Calculated properties

We ran HSE06+D3(BJ) on an O vacancy plus N close to the interface between amorphous Al2O3 and a MoS2 monolayer (1.5 Å deep in a-Al2O3, measured from interface 1) (remark: one site in one model; includes a wider rearrangement of the stack; its depth differs with its charge; not checked against measurements) and found that its binding energy of N relative to a free N atom (positive if bound), charge state +1 before and after binding is 4.92 eV.

We ran HISS on V_O + N near the interface of a-HfO2 on a-InGa3Zn2O8 (0.7 Å deep in a-InGa3Zn2O8, measured from interface 1) (remark: one site in one model; a nearby site is lower; a lower state of another sort isn't counted; a lower structure may be missing; includes a wider rearrangement of the stack; an unsure charge correction; not checked against measurements) and found that its N binding energy with EF at the valence band edge of a-InGa3Zn2O8 (free-atom reference, positive = bound) is 11.68 eV and its binding energy of N relative to a free N atom (positive if bound), Fermi level at midgap of amorphous InGa3Zn2O8 is 5.97 eV.

We ran r2SCAN on an O vacancy with added N near the interface of La-doped HfO2/SiO2 on Si(001) (0.2 Å into the amorphous HfO2 from interface 2, the first interface of SiO2 with HfO2) (remark: one site in one model; includes a wider rearrangement of the stack; a lower structure may be missing; not checked against measurements) and found that its N detachment energy to a free atom (electron chemical potential at the Si valence band top, positive if bound) is 3.35 eV, its E_bind (isolated N atom reference, EF = EV + Eg/2 of Si, > 0 if bound) is 4.49 eV and its Eb vs. free N atom (EF = EC of Si, positive if bound) is 5.63 eV.

When a regular C-C bond plus N near the SiO2-on-4H-SiC interface, polar faces, model 4 (1.1 Å from the SiO2/4H-SiC(0001) Si-face interface (interface 1), on the 4H-SiC side) is calculated with HSE06 (remark: one site in one model; the passivant doesn't stay bonded at the defect; the defect moves or rebonds away from this site; includes a wider rearrangement of the stack; not checked against measurements), the binding energy of N relative to a free N atom (positive if bound), charge state 0 before and after binding is 3.56 eV and the energy released on binding a free N atom with the Fermi level in the middle of the 4H-SiC band gap is 3.56 eV.

When the N-decorated V_O near the interface between amorphous Al2O3 and the (-201) face of β-Ga2O3 (0.7 Å deep in a-Al2O3, measured from interface 2) is calculated with HSE06 (remark: one site in one model; a lower structure may be missing; includes a wider rearrangement of the stack; an unsure charge correction; not checked against measurements), the binding energy (positive if bound) relative to a free N atom (Fermi level at the VBM of β-Ga2O3) is 7.30 eV.

When a regular Si-Si bond with added N near the interface of SiO2 on Si0.75Ge0.25(001) strained to Si (1.6 Å into the Si0.75Ge0.25 from interface 1) is calculated with r2SCAN (remark: one site in one model; the defect moves or rebonds away from this site; not checked against measurements), the binding energy of N relative to a free N atom (positive if bound), charge state +1 before and after binding is 7.92 eV, the N BE w.r.t. isolated atom (Fermi level at Si0.75Ge0.25 VB maximum, positive = bound) is 6.60 eV and the energy released on binding a free N atom with the Fermi level in the middle of the Si0.75Ge0.25 band gap is 6.32 eV.

We ran r2SCAN on V_O + N near the interface of a-HfO2 on a-In2O3 (1.3 Å deep in a-In2O3, measured from interface 1) (remark: one site in one model; a nearby site is lower; a lower state of another sort isn't counted; a lower structure may be missing; the defect moves or rebonds away from this site; includes a wider rearrangement of the stack; an unsure charge correction; not checked against measurements) and found that its dissociation energy for release of a free N atom, EF = E_CBM of a-In2O3 is 3.33 eV.

We ran r2SCAN on V_O + N near the interface of a-Al2O3 on a-InGaZnO4 (6.6 Å deep in a-InGaZnO4, measured from interface 2) (remark: one site in one model; includes a wider rearrangement of the stack; not checked against measurements) and found that its binding energy of N relative to a free N atom (positive if bound), charge state 0 before and after binding is 3.36 eV.